Computed values

Task: estimate the r2SCAN meta-GGA result for ordered NiGe0.25Si0.75 [P2_1/m].
Answer: calculated band gap 0.00 eV